DFT results

bare β-Ga2O3(010), reaction Ga* + 3 HCl(g) + 2 CO(g) → Ga vacancy holding 3 H + GaCl3(CO)2(g) at a top Ga atom (originally bonded to 3 O), 1.37 nm² cell by RPBE//r2SCAN+rVV10 (remark: not checked against measurements; the surface is metastable, as it has a lower form) => net reaction energy per atom removed -4.07 eV
bulk ZrF4 (C2/c), etch reaction ZrF4(s) + 2 NH3(g) → ZrF4(NH3)2(g) by r2SCAN+rVV10 => net reaction energy per atom removed 0.67 eV
amorphous AlF3, reaction Al* + 3 F* + 2 SiCl4(g) → Al vacancy + AlFCl2(g) + 2 SiFCl3(g) at a top Al atom (originally bonded to 5 F), 1.39 nm² cell by RPBE//r2SCAN+rVV10 (remark: r2SCAN+rVV10 missed its lab check on which materials etch; one site of one small amorphous model) => net reaction energy per atom removed 1.91 eV
ZnO bulk (P63mc), etch reaction ZnO(s) + 2 CH3SH(g) → Zn(SCH3)2(g) + H2O(g) by RPBE//r2SCAN+rVV10 (remark: only r2SCAN+rVV10 has a lab check's verdict) => net reaction energy per atom removed 0.01 eV
ZrF4 bulk (C2/c), etch reaction ZrF4(s) + HI(g) → ZrF3I(g) + HF(g) by rev-vdW-DF2//r2SCAN+rVV10 (remark: only r2SCAN+rVV10 has a lab check's verdict) => net reaction energy per atom removed 2.26 eV
surface-fluorinated bixbyite In2O3(111) (F coverage: 3.4 atoms/nm²), reaction In* + 3 F* + 3 H(Me2amd)(g) → In vacancy + In(Me2amd)3(g) + 3 HF(g) (Me2amd = N,N'-dimethylacetamidinate) at a top In atom (originally bonded to 3 O and 3 F), cell area 1.78 nm² by rev-vdW-DF2//r2SCAN+rVV10 (remark: r2SCAN+rVV10 missed its lab check on which materials etch) => net reaction energy per atom removed 5.06 eV
HfF4(100) slab, reaction Hf* + 4 F* + Hhfac(g) → Hf vacancy + HfF3(hfac)(g) + HF(g) at a top Hf atom (originally bonded to 6 F), cell area 1.52 nm² by r2SCAN+rVV10 (remark: this method missed its lab check on which materials etch) => net reaction energy per atom removed 3.51 eV
amorphous AlOF, reaction Al* + 3 F* + 3 HNMe2(g) → Al vacancy + Al(NMe2)3(g) + 3 HF(g) at a top Al atom (originally bonded to 4 F and 2 O), in a rebuilt form of the surface, 1.39 nm² cell by HSE06-D3(BJ)//r2SCAN+rVV10 (remark: r2SCAN+rVV10 missed its lab check on which materials etch; one site of one small amorphous model) => net reaction energy per atom removed 8.26 eV